Formula  Symmetry  Theory  Result
PtSi (platinum silicide)  P6_3/mmc, hexagonal  r2SCAN meta-GGA  field gradient Vzz (Si) 1.16 ×10²¹ V/m²; field gradient's asymmetry (Si) 0.00
Ba2CrNpS6 (barium chromium neptunium sulfide)  C2/m, monoclinic  r2SCAN meta-GGA  field gradient Vzz (Ba) -2.66 ×10²¹ V/m²; field gradient's asymmetry (Ba) 0.80; quadrupole coupling size (Ba) 15.2 MHz; highest NQR line (Ba) 8.37 MHz; field gradient Vzz (Cr) 1.13 ×10²¹ V/m²; field gradient's asymmetry (Cr) 0.20
MgHfZr4 intermetallic  P2_1/m, monoclinic  r2SCAN meta-GGA  field gradient Vzz (Mg) 1.01 ×10²¹ V/m²; field gradient's asymmetry (Mg) 0.11; quadrupole coupling size (Mg) 4.85 MHz; highest NQR line (Mg) 1.45 MHz; field gradient Vzz (Hf) 8.67 ×10²¹ V/m²; field gradient's asymmetry (Hf) 0.80
CuAu-ordered InGaSb2  -  r2SCAN+rVV10  field gradient Vzz (In) -1.77 ×10²¹ V/m²; field gradient's asymmetry (In) 0.00; quadrupole coupling size (In) 33.1 MHz; highest NQR line (In) 5.52 MHz; field gradient Vzz (Ga) 0.78 ×10²¹ V/m²; field gradient's asymmetry (Ga) 0.00
Sc2CSe  R-3m  r2SCAN meta-GGA  field gradient Vzz (Sc) 0.65 ×10²¹ V/m²; field gradient's asymmetry (Sc) 0.00; quadrupole coupling size (Sc) 3.45 MHz; highest NQR line (Sc) 0.739 MHz; field gradient Vzz (C) 0.14 ×10²¹ V/m²; field gradient's asymmetry (C) 0.00
La2Pd3PtAs4 (lanthanum palladium platinum arsenide)  P-4m2, tetragonal  r2SCAN meta-GGA  field gradient Vzz (La) -2.62 ×10²¹ V/m²; field gradient's asymmetry (La) 0.43; quadrupole coupling size (La) 13.0 MHz; highest NQR line (La) 2.74 MHz
ScZrPd14  P4/mmm  r2SCAN meta-GGA  field gradient Vzz (Sc) -0.39 ×10²¹ V/m²; field gradient's asymmetry (Sc) 0.00; quadrupole coupling size (Sc) 2.05 MHz; highest NQR line (Sc) 0.440 MHz; field gradient Vzz (Zr) -1.37 ×10²¹ V/m²; field gradient's asymmetry (Zr) 0.00
Na4Ac3PuS8 (sodium actinium plutonium sulfide)  R-3m, rhombohedral  r2SCAN+rVV10  field gradient Vzz (Ac) 13.4 ×10²¹ V/m²; field gradient's asymmetry (Ac) 0.36
MgTiTa intermetallic  P4/nmm, tetragonal  r2SCAN meta-GGA  field gradient Vzz (Mg) -0.31 ×10²¹ V/m²; field gradient's asymmetry (Mg) 0.00; quadrupole coupling size (Mg) 1.49 MHz; highest NQR line (Mg) 0.446 MHz; field gradient Vzz (Ti) 1.24 ×10²¹ V/m²; field gradient's asymmetry (Ti) 0.00
Cu2AlCrO4 (copper aluminum chromium oxide)  P-3m1, trigonal  r2SCAN+U  field gradient Vzz (Cu) -7.72 ×10²¹ V/m²; field gradient's asymmetry (Cu) 0.00; quadrupole coupling size (Cu) 41.0 MHz; highest NQR line (Cu) 20.5 MHz; field gradient Vzz (Al) 1.21 ×10²¹ V/m²; field gradient's asymmetry (Al) 0.05
Ho4Rh7Ge6 (holmium rhodium germanide)  Im-3m, cubic  r2SCAN meta-GGA  field gradient Vzz (Ge) 3.45 ×10²¹ V/m²; field gradient's asymmetry (Ge) 0.00; quadrupole coupling size (Ge) 16.4 MHz; highest NQR line (Ge) 2.73 MHz
LaPd8P2  C2/m  r2SCAN meta-GGA  field gradient Vzz (La) -3.11 ×10²¹ V/m²; field gradient's asymmetry (La) 0.44; quadrupole coupling size (La) 15.5 MHz; highest NQR line (La) 3.25 MHz; field gradient Vzz (P) -2.62 ×10²¹ V/m²; field gradient's asymmetry (P) 0.89
Fr2IBr  R-3m, rhombohedral  r2SCAN+rVV10  field gradient Vzz (Br) -0.74 ×10²¹ V/m²; field gradient's asymmetry (Br) 0.00; quadrupole coupling size (Br) 5.52 MHz; highest NQR line (Br) 2.76 MHz
Sc6Ir5Al intermetallic  Immm, orthorhombic  r2SCAN meta-GGA  field gradient Vzz (Al) -0.36 ×10²¹ V/m²; field gradient's asymmetry (Al) 0.43; quadrupole coupling size (Al) 1.28 MHz; highest NQR line (Al) 0.371 MHz
RbFe(SO4)2  C2/m, monoclinic  r2SCAN+U  field gradient Vzz (Rb) -3.40 ×10²¹ V/m²; field gradient's asymmetry (Rb) 0.44; quadrupole coupling size (Rb) 11.0 MHz; highest NQR line (Rb) 5.67 MHz; field gradient Vzz (Fe) 1.66 ×10²¹ V/m²; field gradient's asymmetry (Fe) 0.32
Rb2MnSiS4  Fddd, orthorhombic  r2SCAN+rVV10  field gradient Vzz (Rb) 2.58 ×10²¹ V/m²; field gradient's asymmetry (Rb) 0.99; quadrupole coupling size (Rb) 8.34 MHz; highest NQR line (Rb) 4.80 MHz; field gradient Vzz (Mn) -3.06 ×10²¹ V/m²; field gradient's asymmetry (Mn) 0.04